First-principles data

| compound | space group | system | functional | remark | result |
|---|---|---|---|---|---|
| BaRuGa6 | P4/mmm, no. 123 | - | LDA | - | DOS within ~0.2 eV of E_F 0.446 states/eV per atom |
| CrC2 | P6/mmm, no. 191 | - | LDA (VWN) | not the ground state | magnetic moment per atom 0.00 μB/atom |
| Cu7Sn3 | C2/m | - | MACE-MPA-0 (machine-learned potential) | - | min. optical phonon freq. at Γ (imag. as negative) 52.02 cm⁻¹ |
| Ru3Ga | Fm-3m, no. 225 | - | BEEF-vdW | - | magnetic moment per atom 0.37 μB/atom |
| Ti5TaPt6 | Cmmm, no. 65 | - | PET-OMat-S (machine-learned potential) | - | G_Hill 84.06 GPa; polycrystalline Young's modulus (Hill) 220.5 GPa; ν (Hill average) 0.311; speed of sound (longitudinal, polycrystalline) 4.675 km s⁻¹; transverse acoustic velocity v_T in polycrystalline form 2.446 km s⁻¹; Debye temperature from elastic constants 325.6 K |
| TaNb5Mo6 | Immm, no. 71 | -1.5% biaxial strain in the (100) plane | r2SCAN | - | cell parameter a 4.632 Å; b 6.346 Å; lattice parameter c 13.44 Å; D_calc 10.26 g/cm3; avg. NN distance r_NN 2.742 Å; distance from tantalum to the closest atom in its first coordination shell 2.750 Å |
| Pb3CdSe4 | I4/mmm, no. 139 | at 2 GPa | PET-OMAD-S (machine-learned potential) | - | V/N 26.0 Å3/atom |
| Sc5RhPd4 | P4/mmm | - | MACE-MPA-0 (machine-learned potential) | - | V/N 17.9 Å3/atom |